Relaxed structures from a DFT study of Si on Hf's site near the interface of monoclinic HfO2(001) on amorphous SiO2

They can include metastable forms and reference structures, such as a clean host or a free molecule. Learned potentials proposed many of the starting structures, and made any amorphous part.

A periodic cell (Hf49O178Si40, charge -1, net moment 1 μB), relaxed in r2SCAN:
267
Lattice="11.4649 0 0 0.1224 11.5557 0 0 0 26.6217" pbc="T T T"
O 0.517 4.079 0.025
O 10.478 1.83 0.093
O 2.872 8.64 0.084
O 7.921 8.824 0.108
O 3.442 11.319 0.079
O 1.158 6.737 0.19
O 6.183 4.162 0.322
O 2.773 2.295 0.502
O 9.63 5.301 0.5
O 0.578 9.314 0.505
O 7.447 0.237 0.65
Hf 5.664 11.404 0.736
O 5.422 7.013 0.761
Hf 3.513 6.765 0.975
Hf 9.982 9.016 0.981
Hf 0.772 2.223 1.202
Hf 7.78 4.488 1.275
Hf 9.12 0.781 1.419
Hf 4.748 3.185 1.404
Hf 2.404 10.095 1.547
Hf 0.119 5.583 1.566
O 3.616 4.878 1.749
Hf 6.807 7.968 1.678
O 1.19 0.31 1.767
O 8.321 2.684 1.842
O 5.855 9.709 1.899
O 10.617 7.352 1.986
O 5.494 1.435 2.364
O 10.119 10.679 2.394
O 0.899 3.787 2.487
O 7.728 6.164 2.467
O 3.278 8.351 2.557
O 10.831 1.745 2.731
O 8.601 8.658 2.717
O 1.68 6.261 2.812
O 3.877 10.959 2.753
O 6.288 4.011 2.857
O 3.563 2.832 3.22
O 10.3 5.102 3.176
O 8.163 0.569 3.308
O 1.239 9.728 3.259
O 5.866 7.561 3.504
Hf 0.233 0.012 3.674
Hf 7.178 2.306 3.729
Hf 2.587 4.559 3.701
Hf 9.47 6.954 3.702
Hf 4.821 9.329 3.756
Hf 3.971 1.037 4.049
Hf 10.92 3.354 4.139
Hf 1.735 7.93 4.118
Hf 8.661 10.294 4.103
Hf 6.261 5.684 4.218
O 1.96 0.719 4.413
O 6.649 10.023 4.448
O 8.906 3.067 4.546
O 4.236 5.4 4.512
O 11.19 7.584 4.535
O 5.883 1.31 5.033
O 1.373 3.437 4.951
O 10.554 10.532 5.046
O 8.185 5.939 5.114
O 3.592 8.204 5.149
O 11.139 1.468 5.33
O 4.375 10.694 5.341
O 6.641 3.778 5.415
O 8.924 8.39 5.366
O 1.826 6.017 5.477
O 3.624 1.998 5.929
O 10.64 4.615 5.853
O 1.339 8.962 5.919
O 8.284 11.296 5.923
O 5.91 6.574 6.085
Hf 1.592 1.8 6.327
Hf 10.819 8.651 6.323
Hf 6.284 10.962 6.301
Hf 8.52 4.081 6.364
Hf 3.843 6.33 6.43
Si 0.53 5.39 6.564
Hf 9.919 0.424 6.715
Hf 5.333 2.742 6.74
Hf 3.086 9.66 6.743
Hf 7.677 7.342 6.794
O 2.128 11.448 7.043
O 9.019 2.272 7.138
O 4.362 4.503 7.119
O 6.729 9.129 7.102
O 11.316 6.8 7.152
O 10.879 10.27 7.638
O 6.25 1.038 7.653
O 4.032 8.005 7.742
O 8.582 5.668 7.76
O 0.046 1.265 7.948
O 1.789 3.121 7.884
O 4.791 10.539 7.927
O 7.057 3.637 7.996
O 9.396 8.171 8.011
O 2.596 5.975 8.111
O 8.824 0.074 8.513
O 2.009 9.301 8.509
O 4.388 2.453 8.592
O 11.063 4.659 8.637
O 6.672 7.04 8.689
Hf 7.939 1.877 8.914
Hf 5.662 8.815 8.941
Hf 1.102 11.13 8.874
Hf 3.272 4.193 8.954
Hf 10.249 6.451 9.073
Hf 4.725 0.603 9.293
Hf 0.202 2.914 9.344
Hf 9.391 9.817 9.344
Hf 7.083 5.205 9.452
Hf 2.514 7.553 9.455
O 2.728 0.253 9.674
O 7.402 9.526 9.721
O 9.648 2.4 9.9
O 5.098 4.889 9.876
O 0.533 7.117 9.891
O 11.263 10.123 10.192
O 6.614 0.836 10.26
O 2.038 3.186 10.396
O 8.953 5.392 10.424
O 4.438 7.735 10.395
O 0.484 0.98 10.542
O 7.341 3.293 10.542
O 5.148 10.23 10.518
O 2.82 5.603 10.668
O 9.692 7.911 10.734
O 4.336 1.594 11.103
O 2.111 8.859 11.125
O 8.977 10.946 11.13
O 11.259 3.883 11.271
Hf 2.324 1.211 11.536
O 6.711 6.117 11.529
Hf 9.238 3.618 11.587
Hf 4.702 5.907 11.627
Hf 7.072 10.449 11.599
Hf 0.12 8.257 11.698
Hf 6.146 2.192 11.797
Hf 10.759 11.54 11.811
Hf 3.853 9.472 11.905
Hf 1.572 4.572 12.05
Hf 8.425 7.017 12.358
O 7.544 8.752 12.374
O 3.045 11.152 12.387
O 5.011 3.839 12.506
O 1.457 6.892 12.582
O 11.019 9.844 12.706
O 9.653 1.646 12.809
O 7.222 0.656 12.887
O 2.545 2.864 12.895
O 4.002 7.732 13.021
O 0.698 0.663 13.141
O 7.617 3.064 13.06
O 9.361 4.927 13.103
O 5.478 10.487 13.098
O 10.487 7.071 13.175
O 3.291 5.402 13.29
O 4.797 1.577 13.642
Si 8.26 1.696 13.649
Si 4.01 3.074 13.559
Si 2.713 6.893 13.594
O 0.489 4.78 13.685
Si 10.597 5.583 13.938
Si 5.044 0.022 14.25
O 1.6 9.823 14.271
O 8.076 6.924 14.356
Si 0.835 11.292 14.452
O 3.9 3.517 15.067
O 2.291 7.401 15.083
O 3.947 10.994 15.102
O 10.793 11.042 15.056
O 8.21 1.665 15.279
O 6.148 0.221 15.409
O 10.406 5.403 15.547
Si 1.59 8.794 15.535
O 8.936 9.14 15.534
O 1.537 0.418 15.7
Si 8.219 7.679 15.748
O 11.499 8.641 15.934
Si 10.336 9.787 15.985
Si 6.899 1.372 16.236
Si 2.899 11.111 16.306
O 6.007 2.728 16.445
O 6.757 7.862 16.401
Si 4.618 3.579 16.492
O 2.409 9.598 16.7
O 4.797 5.157 16.786
O 9.028 6.936 16.98
Si 10.248 5.884 17.073
O 3.539 2.974 17.525
O 10.219 10.333 17.489
O 3.413 0.316 17.574
O 0.145 6.601 17.584
O 4.564 7.714 17.65
O 7.217 0.779 17.711
Si 6.077 8.319 17.773
Si 4.196 6.151 17.919
O 6.313 9.905 17.872
O 2.614 5.985 18.096
O 10.007 4.716 18.222
Si 3.079 1.691 18.371
O 1.5 1.715 18.691
Si 7.033 11.081 18.719
Si 1.209 6.38 18.768
Si 10.065 10.585 19.06
O 6.646 7.694 19.176
O 4.948 5.673 19.268
O 10.739 0.378 19.446
O 8.469 10.678 19.381
O 1.374 7.727 19.631
O 3.972 1.732 19.701
Si 10.706 4.4 19.682
O 0.656 5.195 19.722
Si 0.38 1.48 19.842
O 10.766 9.379 19.894
O 5.948 11.385 19.878
O 11.01 2.848 19.975
Si 6.13 6.437 20.052
O 7.369 5.45 20.309
O 1.825 10.151 20.448
Si 0.747 8.929 20.484
Si 4.822 0.793 20.693
O 9.79 4.879 20.932
O 1.181 1.024 21.2
O 5.844 1.725 21.513
O 5.464 6.832 21.488
O 3.679 0.006 21.57
Si 8.318 5.031 21.55
Si 2.193 11.259 21.589
O 5.213 4.2 21.983
O 0.561 8.489 22.037
O 7.745 3.613 22.154
Si 6.244 3.013 22.38
Si 5.023 5.706 22.569
O 8.274 6.223 22.671
O 1.7 10.626 23.02
O 3.533 5.837 23.111
Si 0.737 9.339 23.403
O 6.062 2.482 23.907
O 5.995 5.829 23.854
O 10.756 9.803 23.93
Si 7.376 6.625 23.983
O 10.118 0.688 24.318
O 1.701 4.656 24.338
O 7.074 8.183 24.251
O 11.212 2.978 24.396
O 8.262 10.407 24.499
O 3.534 1.432 24.584
Si 3.205 5.171 24.565
O 1.331 8.413 24.585
O 10.704 5.505 24.732
Si 9.793 10.754 24.799
Si 4.81 2.431 24.911
O 4.143 3.893 24.927
Si 0.317 4.352 25.043
Si 11.077 1.606 25.195
O 8.142 6.043 25.285
Si 7.248 9.42 25.308
O 1.119 1.069 25.652
O 3.423 6.213 25.719
O 5.926 10.213 25.737
Si 9.681 6.224 25.756
Si 2.756 1.09 25.971
O 10.136 7.733 25.985
Si 1.372 8.222 26.187
O 5.22 1.833 26.378
O 9.967 10.757 26.412

A periodic cell (Hf49O178Si40, charge -2), relaxed in r2SCAN:
267
Lattice="11.4649 0 0 0.1224 11.5557 0 0 0 26.6217" pbc="T T T"
O 0.541 4.077 0.037
O 10.522 1.83 0.119
O 1.121 6.722 0.12
O 2.872 8.622 0.103
O 7.946 8.825 0.122
O 3.471 11.312 0.078
O 6.236 4.158 0.321
O 2.8 2.293 0.504
O 9.661 5.31 0.51
O 0.592 9.314 0.513
O 7.482 0.24 0.678
O 5.444 7.013 0.806
Hf 5.689 11.41 0.775
Hf 3.527 6.769 1.01
Hf 10.005 9.021 0.995
Hf 0.813 2.245 1.241
Hf 7.821 4.485 1.289
Hf 9.155 0.791 1.442
Hf 4.802 3.186 1.426
Hf 0.156 5.594 1.569
Hf 2.429 10.096 1.564
O 3.687 4.873 1.737
Hf 6.844 7.961 1.708
O 1.217 0.317 1.764
O 8.386 2.69 1.859
O 5.917 9.715 1.907
O 10.635 7.353 1.986
O 5.558 1.433 2.375
O 10.162 10.689 2.401
O 0.95 3.825 2.495
O 7.793 6.163 2.487
O 3.353 8.371 2.566
O 1.773 6.313 2.663
O 8.643 8.675 2.736
O 3.933 10.985 2.724
O 10.893 1.778 2.776
O 6.371 4.004 2.856
O 3.624 2.839 3.221
O 8.228 0.586 3.342
O 10.397 5.136 3.265
O 1.296 9.744 3.268
O 5.945 7.586 3.54
Hf 0.266 -0.001 3.675
Hf 2.664 4.632 3.701
Hf 9.521 6.971 3.73
Hf 7.245 2.325 3.763
Hf 4.874 9.357 3.763
Hf 4.012 1.054 4.042
Hf 1.83 7.875 4.136
Hf 8.711 10.297 4.126
Hf 11.008 3.392 4.207
Hf 6.339 5.681 4.232
O 1.987 0.736 4.407
O 4.415 5.293 4.468
O 11.248 7.58 4.536
O 6.698 10.051 4.46
O 8.976 3.103 4.577
O 1.47 3.434 4.916
O 5.917 1.341 5.044
O 3.68 8.299 5.147
O 10.589 10.543 5.057
O 8.285 5.928 5.166
O 2.174 6.101 5.195
O 4.419 10.748 5.33
O 11.181 1.463 5.354
O 6.704 3.775 5.433
O 8.97 8.389 5.39
O 3.631 1.968 5.931
O 1.365 8.906 5.928
O 8.314 11.303 5.95
O 10.779 4.402 6.127
O 5.955 6.562 6.099
Hf 1.606 1.804 6.275
Hf 6.3 10.971 6.304
Hf 8.565 4.074 6.404
Hf 3.854 6.337 6.418
Hf 10.88 8.546 6.353
Hf 9.95 0.404 6.72
Hf 5.33 2.755 6.726
Hf 3.099 9.669 6.719
Hf 7.688 7.34 6.806
O 4.252 4.456 7.018
O 2.116 11.45 7.017
O 6.712 9.12 7.093
O 9.023 2.253 7.166
O 11.165 6.684 7.203
Si 0.425 5.088 7.276
O 1.378 3.498 7.618
O 10.873 10.241 7.639
O 6.247 1.048 7.662
O 3.98 8.015 7.731
O 8.561 5.654 7.82
O 1.955 5.826 7.796
O 4.788 10.551 7.913
O 0.109 1.261 7.974
O 7.028 3.633 8.006
O 9.345 8.201 8.05
O 8.842 0.095 8.529
O 4.294 2.463 8.539
O 2 9.286 8.473
O 11.059 4.731 8.71
O 6.675 7.048 8.713
Hf 3.242 4.359 8.822
Hf 7.907 1.877 8.909
Hf 5.627 8.81 8.928
Hf 1.113 11.064 8.855
Hf 10.117 6.571 9.149
Hf 4.694 0.638 9.258
Hf 2.504 7.404 9.318
Hf 0.148 2.837 9.384
Hf 9.362 9.851 9.352
Hf 7.043 5.201 9.464
O 2.701 0.266 9.648
O 7.373 9.549 9.713
O 9.625 2.421 9.903
O 5.085 4.84 9.894
O 0.455 7.126 9.871
O 11.242 10.126 10.205
O 6.586 0.841 10.251
O 1.984 3.17 10.283
O 4.444 7.711 10.383
O 8.914 5.418 10.482
O 5.116 10.228 10.491
O 0.448 0.984 10.554
O 7.341 3.287 10.552
O 2.723 5.628 10.603
O 9.635 7.955 10.745
O 2.099 8.812 11.042
O 4.313 1.592 11.088
O 8.948 10.953 11.149
O 11.217 3.867 11.266
Hf 2.31 1.206 11.506
Hf 9.203 3.623 11.614
Hf 4.672 5.925 11.566
O 6.673 6.116 11.555
Hf 7.026 10.451 11.585
Hf 0.135 8.268 11.655
Hf 6.115 2.202 11.783
Hf 3.801 9.438 11.837
Hf 10.739 11.528 11.825
Hf 1.547 4.556 11.982
O 2.982 11.123 12.335
Hf 8.391 7.026 12.364
O 7.506 8.757 12.376
O 4.992 3.834 12.5
O 1.422 6.931 12.587
O 11.018 9.836 12.712
O 9.617 1.642 12.813
O 2.523 2.87 12.844
O 7.178 0.658 12.883
O 3.974 7.75 13.017
O 7.578 3.064 13.072
O 9.347 4.897 13.147
O 10.453 7.057 13.136
O 5.431 10.493 13.071
O 0.669 0.67 13.159
O 3.26 5.409 13.22
Si 3.979 3.08 13.533
O 4.743 1.574 13.64
Si 8.221 1.69 13.644
O 0.494 4.788 13.643
Si 2.691 6.897 13.568
Si 10.604 5.586 13.916
Si 5.003 0.016 14.228
O 1.584 9.821 14.276
O 8.057 6.924 14.366
Si 0.811 11.285 14.454
O 3.857 3.542 15.039
O 2.279 7.383 15.075
O 3.91 10.991 15.091
O 10.768 11.03 15.06
O 8.175 1.652 15.276
O 6.107 0.208 15.394
O 10.454 5.433 15.538
Si 1.577 8.774 15.523
O 8.915 9.136 15.561
O 1.504 0.401 15.718
Si 8.205 7.669 15.758
O 11.482 8.623 15.92
Si 10.326 9.773 15.987
Si 6.858 1.36 16.218
Si 2.873 11.091 16.302
O 5.961 2.715 16.421
O 6.746 7.848 16.419
Si 4.576 3.572 16.464
O 2.392 9.575 16.697
O 4.769 5.142 16.79
O 9.019 6.918 16.981
Si 10.261 5.891 17.064
O 3.494 2.953 17.487
O 10.236 10.318 17.497
O 3.393 0.29 17.574
O 0.137 6.624 17.606
O 7.183 0.776 17.697
O 4.549 7.705 17.656
Si 6.06 8.315 17.781
Si 4.185 6.141 17.925
O 6.287 9.903 17.874
O 2.604 5.98 18.116
O 10.021 4.713 18.207
Si 3.061 1.674 18.353
O 1.485 1.699 18.686
Si 7.016 11.081 18.71
Si 1.203 6.392 18.784
Si 10.057 10.582 19.061
O 6.628 7.703 19.189
O 4.949 5.668 19.27
O 8.456 10.676 19.361
O 10.718 0.381 19.453
O 1.376 7.739 19.644
O 3.972 1.74 19.671
Si 10.703 4.405 19.676
O 0.649 5.204 19.734
Si 0.367 1.48 19.84
O 10.758 9.384 19.909
O 5.945 11.393 19.88
O 11.004 2.852 19.966
Si 6.119 6.441 20.063
O 7.365 5.461 20.314
O 1.817 10.17 20.443
Si 0.745 8.942 20.494
Si 4.818 0.813 20.68
O 9.783 4.884 20.921
O 1.17 1.038 21.199
O 5.837 1.751 21.495
O 5.454 6.84 21.494
O 3.672 0.03 21.556
Si 8.316 5.042 21.554
Si 2.189 11.277 21.586
O 5.216 4.216 21.995
O 0.571 8.505 22.045
O 7.746 3.621 22.152
Si 6.244 3.023 22.386
Si 5.03 5.719 22.59
O 8.284 6.236 22.67
O 1.708 10.645 23.016
O 3.544 5.854 23.137
Si 0.747 9.36 23.412
O 6.074 2.475 23.903
O 6.017 5.842 23.861
O 10.764 9.825 23.925
Si 7.4 6.637 23.998
O 10.13 0.704 24.341
O 7.095 8.192 24.267
O 11.237 2.977 24.414
O 1.723 4.653 24.35
O 8.278 10.415 24.512
O 3.558 1.434 24.595
Si 3.223 5.175 24.592
O 1.355 8.446 24.587
O 10.721 5.501 24.735
Si 9.807 10.768 24.815
Si 4.831 2.432 24.927
O 4.174 3.898 24.922
Si 0.339 4.354 25.059
Si 11.108 1.605 25.219
O 8.172 6.043 25.285
Si 7.269 9.429 25.333
O 1.147 1.049 25.637
O 3.444 6.212 25.744
Si 9.71 6.232 25.766
O 5.95 10.225 25.756
Si 2.776 1.084 25.982
O 10.145 7.749 25.976
Si 1.375 8.221 26.19
O 5.253 1.838 26.387
O 9.991 10.761 26.422

A periodic cell (Hf49O178Si40, charge -1, net moment 1 μB), relaxed in r2SCAN:
267
Lattice="11.4649 0 0 0.1224 11.5557 0 0 0 26.6217" pbc="T T T"
O 0.531 4.071 0.022
O 10.501 1.826 0.097
O 1.126 6.721 0.14
O 2.863 8.623 0.098
O 7.931 8.829 0.11
O 3.453 11.308 0.079
O 6.178 4.156 0.305
O 2.783 2.287 0.499
O 9.646 5.292 0.51
O 0.578 9.307 0.506
O 7.46 0.241 0.637
Hf 5.676 11.405 0.728
O 5.427 7.012 0.777
Hf 3.513 6.761 0.987
Hf 9.989 9.012 0.979
Hf 0.792 2.233 1.213
Hf 7.778 4.479 1.254
Hf 9.133 0.779 1.408
Hf 4.751 3.185 1.409
Hf 0.134 5.58 1.557
Hf 2.41 10.088 1.557
Hf 6.819 7.966 1.68
O 1.199 0.31 1.764
O 8.34 2.678 1.819
O 3.644 4.878 1.753
O 5.884 9.719 1.895
O 10.617 7.343 1.981
O 5.509 1.433 2.364
O 10.137 10.68 2.393
O 0.918 3.797 2.492
O 7.761 6.16 2.458
O 3.318 8.354 2.569
O 10.849 1.754 2.744
O 1.718 6.29 2.707
O 8.617 8.664 2.724
O 3.891 10.97 2.748
O 6.331 4.006 2.83
O 3.574 2.84 3.228
O 10.356 5.117 3.24
O 8.173 0.56 3.298
O 1.269 9.736 3.268
O 5.9 7.574 3.506
Hf 7.182 2.296 3.71
Hf 2.608 4.62 3.716
Hf 9.501 6.959 3.708
Hf 0.373 11.548 3.662
Hf 4.85 9.353 3.752
Hf 3.978 1.051 4.036
Hf 1.806 7.878 4.132
Hf 8.68 10.293 4.097
Hf 10.929 3.346 4.15
Hf 6.313 5.683 4.191
O 1.964 0.732 4.412
O 8.894 3.055 4.532
O 4.375 5.29 4.49
O 11.229 7.579 4.536
O 6.671 10.029 4.457
O 5.888 1.313 5.035
O 1.368 3.463 4.958
O 8.233 5.92 5.128
O 10.569 10.519 5.05
O 2.165 6.12 5.234
O 3.672 8.284 5.16
O 11.144 1.456 5.34
O 4.394 10.736 5.344
O 6.625 3.764 5.399
O 8.947 8.38 5.379
O 3.613 2.01 5.925
O 1.367 8.924 5.941
O 8.295 11.295 5.925
O 10.537 4.417 6.006
O 5.949 6.583 6.066
Hf 1.591 1.808 6.295
Hf 10.854 8.63 6.31
Hf 6.293 10.971 6.295
Hf 8.457 4.052 6.359
Hf 3.859 6.327 6.369
Hf 9.921 0.417 6.706
Hf 5.314 2.744 6.722
Hf 3.112 9.67 6.731
Hf 7.68 7.339 6.786
Si 0.191 5.167 6.993
O 2.119 11.452 7.037
O 8.971 2.241 7.132
O 4.363 4.508 7.129
O 6.73 9.132 7.107
O 11.183 6.758 7.183
O 10.873 10.26 7.639
O 6.236 1.046 7.66
O 4.025 8.002 7.748
O 8.565 5.655 7.786
O 1.712 3.182 7.862
O 4.789 10.542 7.93
O 0.042 1.262 7.963
O 7.021 3.632 8.002
O 2.567 5.977 8.081
O 9.36 8.193 8.059
O 8.82 0.085 8.521
O 11.117 4.704 8.543
O 2.009 9.303 8.508
O 4.336 2.443 8.575
O 6.668 7.042 8.697
Hf 7.918 1.878 8.904
Hf 3.265 4.212 8.925
Hf 5.655 8.815 8.931
Hf 1.103 11.113 8.858
Hf 10.155 6.56 9.135
Hf 4.712 0.607 9.285
Hf 9.374 9.855 9.348
Hf 0.216 2.855 9.37
Hf 7.064 5.204 9.439
Hf 2.511 7.544 9.423
O 2.712 0.254 9.679
O 7.393 9.536 9.733
O 9.647 2.444 9.867
O 5.081 4.889 9.872
O 0.5 7.127 9.877
O 11.254 10.139 10.201
O 6.6 0.839 10.26
O 2.034 3.173 10.386
O 8.941 5.398 10.419
O 4.424 7.73 10.392
O 0.469 1.006 10.549
O 7.339 3.296 10.543
O 5.135 10.227 10.516
O 2.8 5.606 10.651
O 9.672 7.922 10.75
O 4.328 1.592 11.103
O 2.099 8.848 11.121
O 8.967 10.96 11.145
O 11.247 3.94 11.207
Hf 2.327 1.205 11.541
O 6.7 6.12 11.538
Hf 9.225 3.624 11.578
Hf 4.691 5.911 11.617
Hf 7.057 10.454 11.602
Hf 0.125 8.255 11.702
Hf 6.136 2.195 11.797
Hf 10.756 11.53 11.82
Hf 3.841 9.464 11.896
Hf 1.566 4.575 12.035
Hf 8.399 7.022 12.387
O 7.534 8.761 12.392
O 3.029 11.141 12.387
O 5 3.841 12.498
O 1.447 6.888 12.588
O 11.01 9.834 12.712
O 9.645 1.663 12.791
O 7.215 0.663 12.886
O 2.536 2.867 12.89
O 3.995 7.73 13.02
O 0.69 0.659 13.147
O 7.606 3.072 13.058
O 9.349 4.926 13.098
O 5.465 10.495 13.095
O 10.475 7.067 13.176
O 3.28 5.4 13.278
O 4.783 1.582 13.64
Si 8.255 1.706 13.642
Si 4.001 3.082 13.557
Si 2.708 6.892 13.594
O 0.47 4.761 13.662
Si 10.589 5.577 13.933
Si 5.037 0.027 14.251
O 1.595 9.822 14.275
O 8.065 6.917 14.373
Si 0.833 11.291 14.461
O 3.901 3.531 15.063
O 2.287 7.399 15.083
O 3.942 10.999 15.106
O 10.788 11.04 15.057
O 8.212 1.669 15.271
O 6.146 0.229 15.403
O 10.406 5.396 15.542
Si 1.589 8.792 15.54
O 8.935 9.135 15.533
O 1.533 0.416 15.708
Si 8.22 7.677 15.765
O 11.498 8.642 15.939
Si 10.332 9.785 15.989
Si 6.901 1.378 16.231
Si 2.898 11.111 16.314
O 6.011 2.735 16.433
O 6.762 7.858 16.42
Si 4.622 3.586 16.489
O 2.411 9.596 16.702
O 4.802 5.162 16.789
O 9.043 6.936 16.985
Si 10.259 5.878 17.072
O 3.544 2.974 17.517
O 10.211 10.332 17.491
O 3.412 0.317 17.58
O 0.164 6.587 17.57
O 7.219 0.785 17.704
O 4.567 7.718 17.661
Si 6.08 8.325 17.788
Si 4.206 6.153 17.929
O 6.32 9.912 17.872
O 2.626 5.982 18.11
O 10.013 4.716 18.224
Si 3.081 1.697 18.372
O 1.503 1.727 18.686
Si 7.036 11.091 18.718
Si 1.216 6.381 18.769
Si 10.065 10.591 19.062
O 6.649 7.708 19.192
O 4.968 5.675 19.272
O 10.745 0.384 19.435
O 8.47 10.693 19.384
O 1.37 7.735 19.62
O 3.975 1.744 19.7
Si 10.71 4.404 19.687
O 0.658 5.2 19.725
Si 0.384 1.486 19.838
O 10.766 9.387 19.896
O 5.947 11.397 19.872
O 11.012 2.851 19.975
Si 6.139 6.445 20.067
O 7.383 5.465 20.321
O 1.827 10.156 20.441
Si 0.749 8.935 20.482
Si 4.824 0.803 20.693
O 9.798 4.882 20.938
O 1.186 1.029 21.194
O 5.847 1.731 21.514
O 5.469 6.837 21.499
O 3.681 0.01 21.563
Si 8.327 5.033 21.563
Si 2.196 11.264 21.584
O 5.22 4.206 21.984
O 0.569 8.493 22.033
O 7.751 3.612 22.154
Si 6.248 3.017 22.385
Si 5.029 5.708 22.578
O 8.286 6.216 22.692
O 1.703 10.632 23.013
O 3.539 5.845 23.117
Si 0.742 9.345 23.4
O 6.067 2.485 23.909
O 6.002 5.823 23.863
O 10.759 9.806 23.923
Si 7.384 6.616 24.002
O 10.124 0.689 24.322
O 1.698 4.673 24.33
O 7.085 8.175 24.261
O 11.232 2.968 24.395
O 8.268 10.405 24.496
O 3.545 1.421 24.584
Si 3.204 5.172 24.569
O 1.343 8.427 24.581
O 10.692 5.487 24.731
Si 9.798 10.755 24.797
Si 4.813 2.429 24.913
O 4.135 3.885 24.916
Si 0.322 4.349 25.041
Si 11.095 1.598 25.198
O 8.139 6.029 25.308
Si 7.257 9.419 25.31
O 1.133 1.05 25.642
O 3.429 6.204 25.73
O 5.933 10.211 25.732
Si 9.687 6.215 25.766
Si 2.765 1.078 25.971
O 10.129 7.73 25.979
Si 1.367 8.215 26.183
O 5.225 1.83 26.377
O 9.974 10.754 26.41
